{"formula": "amorphous-phase InGaZnO4", "case": "O atom (neighbours Zn at 2.09 Å (which has 3 O), In at 2.10 Å (6 O), In at 2.25 Å (5 O), In at 2.33 Å (6 O); 2.57 Å from the defect) at an O vacancy (charge 0; the missing O was bonded to 1 In, 1 Ga and 2 Zn; nearest metals Zn at 1.5 Å, Ga at 2.0 Å, Zn at 2.3 Å, In at 2.9 Å and Ga at 3.3 Å)", "xc": "r²SCAN", "remark": "not checked against measurements; a learned potential made the glass; with the core hole its sign may differ", "O 1s XPS binding energy shift (initial-state approximation) referenced to the mean of all O sites in the defect-free film [eV]": 0.30, "O 1s binding energy shift without final-state effects, relative to the same atom in the absence of the defect [eV]": 0.58}